Formula	Case	Functional	Remark	Result
sapphire (Al₂O₃)	Na replacing Al (NaAl), charge +1, spin 3/2, about C3 symmetry, nucleus: Al with 6 O at 1.78 to 2.03 Å, 1.96 Å from the atom with the most spin, mean of 3 alike	PBEsol on HSE06 geometries	the ground state is unsure	e²qQ/h of ²⁷Al 4.62 MHz; Voronoi atomic spin population ρ -0.004 electrons
wurtzite AlN	defect pair of Zn replacing Al and Ti replacing Al (ZnAl–TiAl), charge +1, spin 1/2, about Cs symmetry, nucleus: Al with 4 N at 1.87 to 1.91 Å, 1.91 Å from the atom with the most spin	HSE06	-	e²qQ/h of ²⁷Al 4.74 MHz; η_EFG 0.32; Voronoi atomic spin population ρ -0.001 electrons; PAW-sphere s spin population of the atom -0.003 electrons; site-projected net spin of p character (PAW sphere) -0.003 electrons; d-projected spin magnetization within the atom's PAW sphere 0.004 electrons